Computed values

defect complex of an oxygen vacancy and an added fluorine atom near the a-Al2O3/a-InGaZnO4 heterointerface, 2.0 angstroms inside the Al2O3 (amorphous) from interface 2 by HISS (remark: one site in one model; a lower structure may be missing; not checked against measurements) → F binding energy with E_F at the valence band edge of a-InGaZnO4 (free-atom reference, positive = bound) 2.21 eV, dissociation energy for release of a free F atom, E_F at midgap of a-InGaZnO4 3.98 eV, F binding energy with E_F at the conduction band edge of a-InGaZnO4 (free-atom reference, positive = bound) 5.76 eV
defect complex of an oxygen vacancy and an added fluorine atom near the a-SiO2/a-InGaZnO4 heterointerface, 2.2 angstroms inside the InGaZnO4 (amorphous) from interface 1 by HISS (remark: one site in one model; not checked against measurements) → binding energy with respect to atomic F (positive = exothermic binding), q = +1 → +1 6.26 eV, F binding energy with E_F at the conduction band edge of a-InGaZnO4 (free-atom reference, positive = bound) 5.05 eV